DFT results

Q: What does TASK give for MgZn5Te6 (space group P3m1, trigonal)?
A: The direction-averaged hole mass m_h (harmonic mean) is 0.367 m0.

Task: estimate the optB88-vdW result for GaAl5Sb5As (space group Cm, monoclinic).
Answer: direction-averaged hole mass m_h (harmonic mean) 0.156 m0

Q: What does TASK give for Rb2MgZnSTe2 (space group Cm, monoclinic)?
A: The direction-averaged hole mass m_h (harmonic mean) is 0.744 m0.

Q: What does DFT-r2SCAN give for Ba2CaMgZn2Se6 (space group C2/m, monoclinic)?
A: The direction-averaged hole mass m_h (harmonic mean) is 0.530 m0 and the maximum phonon frequency at Γ (simulation cell) is 253.3 1/cm.

Q: What does DFT-PBEsol give for MgIn2SiO6 (space group R-3, rhombohedral)?
A: The direction-averaged hole mass m_h (harmonic mean) is 1.951 m0, the G_H is 92.80 GPa, the Young's modulus (Voigt–Reuss–Hill average) is 231.6 GPa, the stiffness matrix element C11 is 324.5 GPa, the stiffness matrix element C12 is 120.7 GPa and the stiffness matrix element C13 is 58.68 GPa.

Task: estimate the DFT-r2SCAN result for CaZn3Se3Te (space group R3m, rhombohedral).
Answer: direction-averaged hole mass m_h (harmonic mean) 0.318 m0

Task: estimate the mBJ result for SrTaNO2 (space group I4cm, tetragonal).
Answer: direction-averaged hole mass m_h (harmonic mean) 1.436 m0

Task: estimate the r2SCAN+D4 result for Li4HF3 (space group Pm-3m).
Answer: direction-averaged hole mass m_h (harmonic mean) 2.096 m0

Q: What does DFT-PBEsol give for GeSiS4 (space group I-4) (remark: doubtful)?
A: The direction-averaged hole mass m_h (harmonic mean) is 1.104 m0.

Q: What does GAM give for Al6P3AsSb2 (space group P3m1, trigonal)?
A: The direction-averaged hole mass m_h (harmonic mean) is 0.270 m0.

Q: What does r2SCAN-L give for Al4PAs2Sb (space group P-4m2, tetragonal) (remark: doubtful)?
A: The direction-averaged hole mass m_h (harmonic mean) is 0.295 m0.

Task: estimate the DFT-PBEsol result for Mg2PbHgTe4 (space group P3m1, trigonal) (remark: doubtful: two programs disagree under PBEsol).
Answer: direction-averaged hole mass m_h (harmonic mean) 0.776 m0